Simulation summary

When 2H-MoS2 is calculated with r2SCAN+rVV10, the interlayer sliding barrier is 2.47 meV/Å² and the interlayer slip barrier (harder-to-shear interface if there are two) is 2.47 meV/Å².

When orthorhombic GeS [Pnma] is calculated with r2SCAN+D4, the interlayer sliding barrier is 7.50 meV/Å² and the interlayer slip barrier (harder-to-shear interface if there are two) is 7.50 meV/Å².